With harmonic transition-state theory on rev-vdW-DF2, we obtain for the reaction Mo(CH2CHCH2)Cp(CO)2* + O* → Mo(CH2CCH2)Cp(CO)2* + OH* on Mo(111) (remark: this method missed its lab check on barriers) a base-10 logarithm of the per-site forward rate constant in s⁻¹ at 200 °C and unit coverages of -0.2, a base-10 logarithm of the per-site forward rate constant in s⁻¹ at 300 °C and unit coverages of 2.3, a base-10 logarithm of the per-site forward rate constant in s⁻¹ at 400 °C and unit coverages of 4.1 and a log10 of the backward rate constant in site⁻¹ s⁻¹ at 300 °C and unit coverages of 3.0. Calculations on the reaction iPr-amd* → CH3CH(CH3)NCCH3* + CH3CH(CH3)N* on Ni/Si-terminated NiSi(010) (axes b < a < c) (iPr-amd: N,N'-diisopropylacetamidinate) with harmonic transition-state theory on optB88-vdW//rev-vdW-DF2 (remark: the same calculation in rev-vdW-DF2 missed its lab check on barriers) yield a log10 of the forward rate constant in s⁻¹ at 200 °C of 5.2, a log10 of the forward rate constant in s⁻¹ at 300 °C of 6.5, a log10 of the forward rate constant in s⁻¹ at 400 °C of 7.4 and a log10 of the backward rate constant in site⁻¹ s⁻¹ at 300 °C and unit coverages of -1.9. Calculations on the reaction Ni(CH2CHCH)(Cp)* → Ni(Cp)* + CH2CHCH* on Al-terminated Ni2Al3(10-11) with harmonic transition-state theory on optB88-vdW//rev-vdW-DF2 (remark: the same calculation in rev-vdW-DF2 missed its lab check on barriers) yield a log10 of the forward rate constant in s⁻¹ at 200 °C of 11.6, a log10 of the forward rate constant in s⁻¹ at 300 °C of 11.9, a log10 of the forward rate constant in s⁻¹ at 400 °C of 12.0 and a log10 of the backward rate constant in site⁻¹ s⁻¹ at 300 °C and unit coverages of 3.9. Calculations on the elementary step OCCH2CO* + * → CH2CO* + CO* on Ir(100) with harmonic transition-state theory on optB88-vdW//rev-vdW-DF2 (remark: the same calculation in rev-vdW-DF2 missed its lab check on barriers) yield a log10 of the forward rate constant in s⁻¹ at 200 °C of 9.1, a log10 of the forward rate constant in s⁻¹ at 300 °C of 10.0, a log10 of the forward rate constant in s⁻¹ at 400 °C of 10.6 and a log10 of the backward rate constant in site⁻¹ s⁻¹ at 300 °C and unit coverages of -1.0. Calculations on the reaction O2* → 2 O* on Ru(10-15) precovered with 1.2 dmbd per nm² (1.69 nm² cell, dmbd: 2,3-dimethylbutadiene) with harmonic transition-state theory on rev-vdW-DF2 (remark: this method missed its lab check on clean surfaces' barriers; an adsorbed state may be short-lived; it may split as it lands) yield a log10 of the forward rate constant in s⁻¹ at 200 °C of 13.0, a log10 of the forward rate constant in s⁻¹ at 300 °C of 13.0 and a log10 of the forward rate constant in s⁻¹ at 400 °C of 13.0. With harmonic transition-state theory on RPBE//rev-vdW-DF2, we obtain for the reaction AlH3(N(CH3)3)* → AlH2(N(CH3)3)* + H* on Al-terminated RuAl(100) precovered with 5.6 Cl per nm² (1.07 nm² cell) (remark: the search may have missed a lower arrangement of the layer; may be too fast, as any rise to the separated fragments isn't counted) a log10 of the forward rate constant in s⁻¹ at 200 °C of 5.4, a log10 of the forward rate constant in s⁻¹ at 300 °C of 6.7 and a log10 of the forward rate constant in s⁻¹ at 400 °C of 7.6. With harmonic transition-state theory on rev-vdW-DF2, we obtain for the reaction SiBr3CH3* → SiBr3* + CH3* on Si/Ti-terminated C54-TiSi2(131) (axes a < b < c) (remark: this method missed its lab check on barriers; only an estimate, as no saddle converged; further bonds break past the saddle) a log10 of the forward rate constant in s⁻¹ at 200 °C of 7.2, a log10 of the forward rate constant in s⁻¹ at 300 °C of 8.1, a log10 of the forward rate constant in s⁻¹ at 400 °C of 8.7, a log10 of the backward rate constant in site⁻¹ s⁻¹ at 300 °C and unit coverages of -2.5 and a log10 of the reactive sticking probability at 300 °C of 0.0. With harmonic transition-state theory on rev-vdW-DF2, we obtain for the reaction MoHCp2* → MoCp2* + H* on Si-terminated hexagonal MoSi2(10-11) (remark: this method missed its lab check on barriers; the surface itself rearranges) a log10 of the forward rate constant in s⁻¹ at 200 °C of 10.3, a log10 of the forward rate constant in s⁻¹ at 300 °C of 10.9, a log10 of the forward rate constant in s⁻¹ at 400 °C of 11.2 and a log10 of the backward rate constant in site⁻¹ s⁻¹ at 300 °C and unit coverages of 4.2. With harmonic transition-state theory on rev-vdW-DF2, we obtain for Rh(hfac)(CO)2(ads) → Rh(hfac)(CO)(ads) + CO(ads) on Rh(111) bearing 15.9 Zn atoms per square nanometre (1.57 nm² cell, hfac: hexafluoroacetylacetonate) (remark: this method missed its lab check on clean surfaces' barriers; the barrier may be too high, as the path starts above the reactants' lowest state; may be too fast, as any rise to the separated fragments isn't counted) a log10 of the forward rate constant in s⁻¹ at 200 °C of 4.9, a log10 of the forward rate constant in s⁻¹ at 300 °C of 6.6, a log10 of the forward rate constant in s⁻¹ at 400 °C of 7.8 and a log10 of the reactive sticking probability at 300 °C of -3.9. With harmonic transition-state theory on RPBE//rev-vdW-DF2, we obtain for the surface reaction CH3C(CH)CH2* → CH3C(CH)CH* + H* over θ-CuAl2(101) (Al/Cu termination) (remark: the surface itself rearranges) a log10 of the forward rate constant in s⁻¹ at 200 °C of 0.9, a log10 of the forward rate constant in s⁻¹ at 300 °C of 3.1, a log10 of the forward rate constant in s⁻¹ at 400 °C of 4.6 and a log10 of the backward rate constant in site⁻¹ s⁻¹ at 300 °C and unit coverages of 4.5. With harmonic transition-state theory on r2SCAN+rVV10//rev-vdW-DF2, we obtain for Co(CH2CHCH2)(CO)2* dissociation into Co(CO)2* and CH2CHCH2* on the Co/Si-terminated CoSi2(110) surface (remark: the same calculation in rev-vdW-DF2 missed its lab check on barriers; the barrier may be too low, as DFT didn't follow the whole path) a log10 of the forward rate constant in s⁻¹ at 200 °C of 5.7, a log10 of the forward rate constant in s⁻¹ at 300 °C of 7.1, a log10 of the forward rate constant in s⁻¹ at 400 °C of 8.1 and a log10 of the backward rate constant in site⁻¹ s⁻¹ at 300 °C and unit coverages of 3.3. With harmonic transition-state theory on optB88-vdW//rev-vdW-DF2, we obtain for the reaction SiCl2SiCl3* → SiCl3* + SiCl2* on Si-terminated HfSi(210) (axes b < c < a) (remark: the same calculation in rev-vdW-DF2 missed its lab check on barriers; the saddle is mainly another motion than the bond's breaking; further bonds break past the saddle) a log10 of the forward rate constant in s⁻¹ at 200 °C of 5.5, a log10 of the forward rate constant in s⁻¹ at 300 °C of 6.9, a log10 of the forward rate constant in s⁻¹ at 400 °C of 7.9 and a log10 of the backward rate constant in site⁻¹ s⁻¹ at 300 °C and unit coverages of 0.2. With harmonic transition-state theory on optB88-vdW//rev-vdW-DF2, we obtain for the reaction CCHCHC(O)CCHCHC* → CCHCHCO* + CCHCHC* on Pt(111) (remark: the same calculation in rev-vdW-DF2 missed its lab check on barriers) a log10 of the forward rate constant in s⁻¹ at 200 °C of 3.5, a log10 of the forward rate constant in s⁻¹ at 300 °C of 5.2, a log10 of the forward rate constant in s⁻¹ at 400 °C of 6.4 and a log10 of the backward rate constant in site⁻¹ s⁻¹ at 300 °C and unit coverages of -0.8. With harmonic transition-state theory on rev-vdW-DF2, we obtain for cleavage of chlorine from surface-bound AlH3Cl, with AlH3 and Cl both staying adsorbed, on NiAl(100) terminated by aluminum (remark: this method missed its lab check on barriers) a log10 of the forward rate constant in s⁻¹ at 200 °C of 9.6, a log10 of the forward rate constant in s⁻¹ at 300 °C of 10.1, a log10 of the forward rate constant in s⁻¹ at 400 °C of 10.5 and a log10 of the backward rate constant in site⁻¹ s⁻¹ at 300 °C and unit coverages of 8.9. Calculations on the reaction TiCpCl3* + H* → TiCl3* + CpH* on Si/Ti-terminated Ti5Si3(0001) with harmonic transition-state theory on optB88-vdW//rev-vdW-DF2 (remark: the same calculation in rev-vdW-DF2 missed its lab check on barriers; the program warned about an electronic state; a much lower path may exist; DFT didn't follow the whole path) yield a base-10 logarithm of the per-site forward rate constant in s⁻¹ at 200 °C and unit coverages of -14.0, a base-10 logarithm of the per-site forward rate constant in s⁻¹ at 300 °C and unit coverages of -9.2, a base-10 logarithm of the per-site forward rate constant in s⁻¹ at 400 °C and unit coverages of -5.8 and a log10 of the backward rate constant in site⁻¹ s⁻¹ at 300 °C and unit coverages of -11.6. Calculations on Ni(TMEDA)Cl2* + Al* → Ni(TMEDA)Cl* + AlCl* on Ni(111) (tmeda: tetramethylethylenediamine) with harmonic transition-state theory on r2SCAN+rVV10//rev-vdW-DF2 (remark: the same calculation in rev-vdW-DF2 missed its lab check on barriers; no saddle was found on the path; further bonds break past the saddle) yield a base-10 logarithm of the per-site forward rate constant in s⁻¹ at 200 °C and unit coverages of 12.3, a base-10 logarithm of the per-site forward rate constant in s⁻¹ at 300 °C and unit coverages of 12.5, a base-10 logarithm of the per-site forward rate constant in s⁻¹ at 400 °C and unit coverages of 12.7 and a log10 of the backward rate constant in site⁻¹ s⁻¹ at 300 °C and unit coverages of -1.2.